First-principles data

According to r2SCAN meta-GGA, tetragonal Au₂SbCuIn₂ in No. 115 has a formation energy of -0.06 eV per atom.
At the r²SCAN+SOC level, cubic MgIr₂ in No. 227 shows a formation energy of -0.23 eV per atom.
At the DFT-LDA level, trigonal Y₂S₂Te in No. 164 shows a formation energy of -2.00 eV per atom.
According to r²SCAN+D3(BJ), TaNb2Se6H3 in Cm has a formation energy of -0.87 eV per atom.
According to HSE06 hybrid DFT, MgPtCuSn in F-43m has a formation energy of -0.51 eV per atom.
According to GGA-PBEsol, monoclinic Cs₂ThCl₄I₂ in No. 12 has a formation energy of -2.02 eV per atom.
According to GGA-PBEsol, BaSn2Ge2 in I4/mmm has a formation energy of -0.33 eV per atom.
According to HSE06 hybrid DFT, tetragonal ordered CdGe₀.₅Si₀.₅Bi₂ in No. 82 has a formation energy of 0.15 eV per atom.
According to GGA-PBEsol, monoclinic ZnCd₂O₃ in No. 9 has a formation energy of -1.15 eV per atom.
At the r²SCAN+D3(BJ) level, Tl3Ga3SSe5 in Cm shows a formation energy of -0.46 eV per atom.
According to PET-MAD-S 1.6 (machine-learned potential), trigonal Lu₃C₂ in No. 164 has a formation energy of -0.55 eV per atom.
At the GGA-PBEsol level, tetragonal Y₂CuIn in No. 123 shows a formation energy of -0.39 eV per atom.
At the r²SCAN+D3(BJ) level, tetragonal NaPVO₄ in No. 82 shows a formation energy of -2.23 eV per atom.
At the rSCAN level, tetragonal ordered Ba₀.₅Sr₀.₅Ga in No. 123 (remark: doubtful: it includes the strain energy of another functional's geometry) shows a formation energy of -0.36 eV per atom.
According to PET-OMAD-S (machine-learned potential), cubic Pt₄In₇Sn in No. 215 has a formation energy of -0.48 eV per atom.
At the PET-OMat-S (machine-learned potential) level, orthorhombic ordered Cs₀.₂₅Rb₀.₅K₀.₂₅H in No. 65 shows a formation energy of -0.18 eV per atom.